Formula & Case & Functional & Remark & Result \\
\hline
OH-terminated amorphous HfO2 (6.7 OH nm⁻²) & tetrakis(dimethylamido)hafnium adsorbed on a full inhibitor layer of p-toluidine (bound by toluidine + OH* → C7H8N* + H2O; 4.2 per nm²), less one molecule per cell,, A = 1.19 nm² per cell & optB88-vdW//r2SCAN+rVV10 & not checked against measurements; one patch of a glass that a learned potential made & adsorption energy for molecular (undissociated) adsorption, negative if favourable -1.17 eV \\
bare Mo(110) slab & reaction MoF6 → MoF5* + F* at a full inhibitor layer of butanethiol (bound by BuSH → C4H9S* + ½ H2; 5.9 per nm²), supercell area 1.54 nm², p_gas = 10 Pa & transition-state theory on r2SCAN+rVV10 & not checked against measurements; each molecule is taken to wait as the bound ion; from a constrained structure, not a true saddle; the adsorbed precursor is ionized, so this holds only at about one per cell; the inhibitors move aside, over an unknown barrier; the product can fall back, so it assumes a further step that takes 1 s; the top may be a constrained point on the way into the layer; with estimated vibrations & log10(r_net / s⁻¹) per site at 250 °C, competing reactions neglected -1.7; log10(r_net / s⁻¹) per site at 400 °C, competing reactions neglected -1.4; log10(r_net / s⁻¹) per site at 550 °C, competing reactions neglected -3.3 \\
bare Ru(0001) & reaction RuO4 → RuO3* + O* at a full inhibitor layer of 1-hexyne (bound by BuCCH → C6H9* + ½ H2; 6.3 per nm²), less one molecule per cell,, 1.57 nm² cell, gas at 10 Pa & transition-state theory on optB88-vdW//r2SCAN+rVV10 & not checked against measurements; a structure isn't fully relaxed; from a constrained structure, not a true saddle; the adsorbed precursor is ionized, so this holds only at about one per cell; the inhibitors move aside, over an unknown barrier; the top may be a constrained point on the way into the layer; with estimated vibrations & log10(r_net / s⁻¹) per site at 150 °C, competing reactions neglected 4.3; log10(r_net / s⁻¹) per site at 250 °C, competing reactions neglected 4.0; log10(r_net / s⁻¹) per site at 350 °C, competing reactions neglected 3.0 \\
Si(100)-(2×1), with one H on each dimer atom, carrying the product of Ru(PhEt)(Et-chd) → Ru(PhEt)* + Et-chd & reaction RuH(PhEt)* + H2 → RuH2(PhEt·H)*, A = 1.18 nm² per cell & rev-vdW-DF2//r2SCAN+rVV10 & not checked against measurements; a lower path may exist; the precursor's own reaction is doubtful & surface reaction barrier starting from the adsorbed state 1.32 eV; TS energy relative to separated reactants 1.23 eV \\
bare Cu(111) & reaction Ru(tmm)(CO)3 → Ru(tmm)(CO)2* + CO* (Ru(tmm)(CO)3 = tricarbonyl(trimethylenemethane)ruthenium) at a full inhibitor layer of p-toluidine (bound by toluidine → C7H8N* + ½ H2; 4.0 per nm²), 1.48 nm² cell & r2SCAN+rVV10 & not checked against measurements; a surface atom is drawn up, over an unknown barrier; an unconfirmed saddle; the inhibitors move aside, over an unknown barrier & TS energy relative to separated reactants 1.68 eV; surface reaction barrier starting from the adsorbed state 2.11 eV; ΔE_TS = E_TS(with inhibitor) − E_TS(without inhibitor), best site on each surface 2.30 eV \\
bare W(110) & reaction C4H9S* + NH3 → BuSH + NH2* at a full inhibitor layer of butanethiol (bound by BuSH → C4H9S* + ½ H2; 6.1 per nm²), 1.48 nm² cell & RPBE//r2SCAN+rVV10 & r2SCAN+rVV10 missed its lab check on layers' densities and losses & TS energy relative to separated reactants 2.29 eV; reaction energy with the products still adsorbed, referenced to the separated reactants 1.62 eV; reaction energy from the separated reactants to the separated products 0.15 eV; desorption energy of the gaseous by-product -1.46 eV \\
β-Si3N4(0001) with 6.0 OH and 6.0 NH per nm² & reaction N-H* + Ru(C6H6)(chd) → N-Ru(chd)(C6H6·H)* (Ru(C6H6)(chd) = (benzene)(1,3-cyclohexadiene)ruthenium), 1.50 nm² cell, gas at 10 Pa & transition-state theory on ωB97M-V//r2SCAN+rVV10 & r2SCAN+rVV10 missed its lab check on sticking probabilities; a lower path may exist; a structure isn't fully relaxed; other bonds change too; the saddle may be that of another motion; the slab has a lower form; with estimated vibrations & log10 of the rate constant from the adsorbed state in s⁻¹ at 250 °C -20.7 \\
bare TiN(100) surface & reaction [C6H6N]* + GaCl3 → Cl* + [C6H6N]GaCl2 at a full inhibitor layer of aniline (bound by aniline → C6H6N* + ½ H2; 4.5 per nm²), supercell area 1.78 nm², p_gas = 10 Pa & transition-state theory on optB88-vdW//r2SCAN+rVV10 & not checked against measurements; an unconfirmed saddle; with estimated vibrations & base-10 logarithm of the reverse rate coefficient in s⁻¹ at 250 °C 8.3; log10 γ (γ = reaction probability per collision) at 250 °C -11.5 \\
OH-terminated wz-CoO(0001), 5.7 bridge-bonded OH per nm², a model for cobalt's native oxide & reaction Ru(tmm)(CO)3 → Ru(tmm)(CO)2* + CO (Ru(tmm)(CO)3 = tricarbonyl(trimethylenemethane)ruthenium) at a full inhibitor layer of 3-hexyne (bound by hexyne + H* → C6H11*; 2.8 per nm²), A = 1.40 nm² per cell & r2SCAN+rVV10 & not checked against measurements; from a constrained structure, not a true saddle & TS energy relative to separated reactants 3.92 eV; surface reaction barrier starting from the adsorbed state 4.32 eV; ΔE_TS = E_TS(with inhibitor) − E_TS(without inhibitor), best site on each surface 3.23 eV \\
amorphous TiO2 with 4.1 OH per nm², carrying the product of Ru(acac)2(CO)2 → Ru(acac)2(CO)* + CO & reaction Ru(acac)2(CO)* + H2 → RuH(acac)(CO)* + Hacac, A = 1.46 nm² per cell & r2SCAN+rVV10 & one patch of a glass that a learned potential made & Ru–H bond length of the newly formed bond in the product 1.64 angstrom \\
OH-terminated amorphous SiO2 (4.1 OH nm⁻²) & reaction O-H* + MoCl5 → O-MoCl4* + HCl at a full inhibitor layer of phenol (bound by phenol + OH* → C6H5O* + H2O; 4.1 per nm²), less one molecule per cell,, A = 1.45 nm² per cell & HSE06-D3(BJ)//r2SCAN+rVV10 & not checked against measurements; one patch of a glass that a learned potential made; the slab has a lower form & TS energy relative to separated reactants 1.69 eV; surface reaction barrier starting from the adsorbed state 2.50 eV; ΔE_TS = E_TS(with inhibitor) − E_TS(without inhibitor), best site on each surface 2.20 eV; reaction energy with the products still adsorbed, referenced to the separated reactants 1.29 eV; reaction energy from the separated reactants to the separated products 1.03 eV \\
amorphous Al2O3 with 7.2 OH per nm² after the reaction O-H* + Ru(EtCp)(dmpd) → O-Ru(EtCp)* + Hdmpd & H2 adsorbed, A = 1.11 nm² per cell & r2SCAN+rVV10 & a bond of the adsorbed molecule is much longer than in the gas; one patch of a glass that a learned potential made; the slab has a lower form & nearest-neighbor distance from the molecule's H to surface Ru 1.68 angstrom; greatest lengthening of any hydrogen–hydrogen bond in the molecule upon adsorption 21 %; net Bader charge of the adsorbed molecule -0.05 e \\
bare Pt(111) & reaction Ru(EtCp)(dmpd) → Ru(EtCp)* + dmpd* (Ru(EtCp)(dmpd) = (2,4-dimethylpentadienyl)(ethylcyclopentadienyl)ruthenium), 1.07 nm² cell, gas at 10 Pa & transition-state theory on optB88-vdW//r2SCAN+rVV10 & r2SCAN+rVV10 missed its lab check on sticking probabilities; a higher saddle may lie on the way; crowded by its periodic images; its electronic state is in doubt; the adsorbed molecule has a nearly broken bond; the saddle may be that of another motion; with estimated vibrations & log10 of the rate constant from the adsorbed state in s⁻¹ at 250 °C 2.7 \\
bare Ir(111) slab & reaction Ru(tmm)(CO)3 → C7H5O3Ru* + H* (by C-H scission; Ru(tmm)(CO)3 = tricarbonyl(trimethylenemethane)ruthenium) at a full inhibitor layer of aniline (bound by aniline → aniline*; 1.3 per nm²), less one molecule per cell,, A = 1.59 nm² per cell & r2SCAN+rVV10 & not checked against measurements & TS energy relative to separated reactants -3.34 eV; surface reaction barrier starting from the adsorbed state 0.06 eV; ΔE_TS = E_TS(with inhibitor) − E_TS(without inhibitor), best site on each surface -0.36 eV; reaction energy with the products still adsorbed, referenced to the separated reactants -3.84 eV \\
amorphous Ta2O5 with 4.7 OH/nm² after O-H* + Ru(dmpd)2 → O-Ru(dmpd)* + Hdmpd & reaction Ru(dmpd)* + H2 → RuH(dmpd)* + H* (with that H on an atom that held the fragment), supercell area 1.27 nm², p_gas = 10 Pa & transition-state theory on optB88-vdW//r2SCAN+rVV10 & not checked against measurements; a lower path may exist; an unconfirmed saddle; one patch of a glass that a learned potential made; the adsorbed and transition states count from slightly different forms of the surface; the precursor's own reaction is doubtful; the slab has a lower form; with estimated vibrations & log10 of the rate constant from the adsorbed state in s⁻¹ at 250 °C 1.4 \\